DFT results

We ran DFT-HSE06 on LaNi3PtGa6 (Amm2, No. 38) and found that its formation energy is -0.63 eV/atom.
When Sr2Pt4AgBi3 (P-4m2, No. 115) is calculated with N12, the formation energy is -0.40 eV/atom.
When BaRhCoSnSi (Imm2) is calculated with DFT-r2SCAN, the formation energy is -0.51 eV/atom.
We ran MACE-MPA-0 (machine-learned potential) on La2AlSi2 (Immm) and found that its formation energy is -0.70 eV/atom.